DFT results

Q: What does LAK give for BaNiS$_2$O$_8$ (R$\bar{3}$, #148)?
A: The heat of formation is -2.07 eV/atom.

Q: What does HSE give for Ca$_4$H$_6$BrCl (C2/m, #12) (-3% axial strain in the [010] direction)?
A: The maximum distance from Cl to its first-shell neighbors is 3.342 Å and the mean transverse normal strain is 0.918 %.

Task: estimate the r²SCAN result for GaAl$_2$Se$_3$ (C2/m, #12).
Answer: theoretical minimum direct band gap 2.332 eV

Task: estimate the HSE result for Pt4Ni3 (R3) (no spin).
Answer: theoretical bandgap 0.00 eV